DFT results

| Compound | Case | Functional | Remark | Result |
|---|---|---|---|---|
| initially bare α-quartz SiO2(0001), closed by siloxane bridges, then modified (added HF: 0.7 per nm²) | recoil ejection of F from the surface, single recoil event of 8.162 eV, outermost F knocked outward at 0° to the surface normal, 1 F-Si bond to the substrate, 1.44 nm² supercell at 0 K | r2SCAN molecular dynamics | - | kinetic energy of the F along the normal (at 6.22 fs) 6.01 eV; kinetic energy of the F along the normal (at 13.91 fs) 3.54 eV; kinetic energy of the F along the normal (at 22.9 fs) 2.03 eV; kinetic energy of the F along the normal (at 34.9 fs) 1.25 eV; kinetic energy of the F along the normal (at 51.4 fs) 0.83 eV |
| bare p(2×2) buckled-dimer (100) surface of silicon modified by adding 6.8 HF per square nanometer | recoil ejection of F from the surface, single recoil event of 8.629 eV, outermost F knocked outward at 0° to the surface normal, 1 F-Si bond to the substrate, 1.18 nm² supercell at 0 K | r2SCAN molecular dynamics | - | kinetic energy of the F along the normal (at 5.96 fs) 6.94 eV; kinetic energy of the F along the normal (at 12.88 fs) 4.73 eV; kinetic energy of the F along the normal (at 21.25 fs) 3.03 eV; kinetic energy of the F along the normal (at 30.25 fs) 2.01 eV; kinetic energy of the F along the normal (at 42.25 fs) 1.35 eV; kinetic energy of the F along the normal (at 57.25 fs) 0.94 eV |
| initially bare TiN(100), then modified (added F: 1.4 per nm²) | recoil ejection of F from the surface, kick along the outward normal to the F atom, which has 1 F-Ti bond to the surface and is outermost, 0.71 nm² cell at 0 K, one trajectory after a recoil of 6.416 eV | r2SCAN molecular dynamics | the fragment may still share charge with the slab where its flight was stopped | kinetic energy of the F along the normal (at 6.9 fs) 5.25 eV; kinetic energy of the F along the normal (at 14.78 fs) 3.90 eV; kinetic energy of the F along the normal (at 22.28 fs) 3.10 eV; kinetic energy of the F along the normal (at 32.41 fs) 2.46 eV; kinetic energy of the F along the normal (at 43.48 fs) 2.26 eV |
| initially adsorbate-free W(110) slab with F added at an areal density of 3.5 nm⁻² | recoil ejection of F from the surface, outward normal impulse on an outermost fluorine atom bound to the surface via 2 tungsten neighbors, recoil energy 5.498 eV, one trajectory in a 0.85 nm² simulation cell at 0 K | r2SCAN molecular dynamics | - | kinetic energy of the F along the normal (at 7.44 fs) 4.48 eV; kinetic energy of the F along the normal (at 16.12 fs) 3.01 eV; kinetic energy of the F along the normal (at 24.89 fs) 2.07 eV; kinetic energy of the F along the normal (at 37.8 fs) 1.33 eV; kinetic energy of the F along the normal (at 53.1 fs) 1.06 eV; kinetic energy of the F along the normal (at 67.26 fs) 0.91 eV |
| rearranged form of fluorinated β-Ga2O3(010), with terminal F and bridging F | recoil ejection of F from the surface, single recoil event of 5.731 eV, outermost F knocked outward at 0° to the surface normal, 1 F-Ga bond to the substrate, 1.37 nm² supercell at 0 K | r2SCAN molecular dynamics | - | kinetic energy of the F along the normal (at 7.49 fs) 3.97 eV; kinetic energy of the F along the normal (at 17.21 fs) 2.03 eV; kinetic energy of the F along the normal (at 31 fs) 1.02 eV; kinetic energy of the F along the normal (at 48.72 fs) 0.57 eV; kinetic energy of the F along the normal (at 69.72 fs) 0.39 eV |